First-principles data

| Crystal | Symmetry | Case | Theory | Remark | Energy relative to the Imm2 order [meV/atom] |
|---|---|---|---|---|---|
| monoclinic Y₂Sc₂InN₅ | C2/m | - | hybrid DFT (HSE06) | doubtful: it includes the strain energy of another functional's geometry | -6.479 |
| triclinic MgCd₂Zn₂O₅ | P1 | P1 order | r²SCAN0 | doubtful: it includes the strain energy of another functional's geometry | 4.107 |